First-principles data

Compound & Space group & System & Theory & PAW-sphere p spin population of the atom [electrons] \\
\hline
wurtzite AlN & P63mc & Y on Al's site next to interstitial N, charge +2, spin 1/2, about C1 symmetry, nucleus: N with 1 N at 1.19 Å, 2 Al at 1.96 to 2.00 Å and 1 Y at 2.42 Å, part of the defect, 1.19 Å from the atom with the most spin & HSE & 0.182 \\